Simulation summary

BEEF-vdW run on tetragonal Cu4HfTe4 in I-42m finished: calculated direct band gap = 1.546 eV
GGA-PBEsol run on tetragonal O4ScTa in I4_1/amd finished: hole effective mass (harmonic mean over directions) = 1.752 m0
r2SCAN+rVV10 run on cubic NbTiVW in F-43m finished: cell volume per atom = 15.8 Å³ per atom
GGA-PBEsol run on hexagonal FeGe, +1.5% biaxial strain in the (10-10) plane finished: average DOS within approximately ±0.2 eV of the Fermi level = 0.775 states/eV per atom, spin polarization P close to the Fermi level = -53.82 %, maximum spin magnetic moment on a single atom = 1.519 Bohr magnetons, strain energy Es = 5.191 meV/atom, average in-plane stress (tensile positive) = 4.113 GPa [measured: unstrained FeGe (hexagonal, P6/mmm): ordered moment = 1.7 μB (for Fe, neutron diffraction)]
MACE-MPA-0+D3(BJ) (machine-learned potential) run on H2HgNCl in Pmma, +0.5% uniaxial strain along [010] (remark: without LO-TO splitting) finished: highest optical phonon frequency at Γ = 3229 cm-1
MACE-MPA-0 (machine-learned potential) run on rhombohedral ordered ScSe0.5Te0.5 in R-3m finished: shear modulus (VRH average) = 36.31 GPa, Hill Young's modulus EH = 91.50 GPa, single-crystal elastic constant C11 = 107.0 GPa, single-crystal elastic constant C12 = 30.76 GPa, single-crystal elastic constant C13 = 47.27 GPa, single-crystal elastic constant C33 = 109.8 GPa
HSE run on tetragonal LaSiZn3 in P4mm (remark: doubtful: it includes the strain energy of another functional's geometry) finished: formation enthalpy = -0.43 eV/atom
GGA-PBEsol run on hexagonal GaKSn in P6_3/mmc (remark: doubtful: the smearing may have much effect on the result) finished: shear modulus (VRH average) = 15.64 GPa, Hill Young's modulus EH = 38.01 GPa, single-crystal elastic constant C11 = 68.39 GPa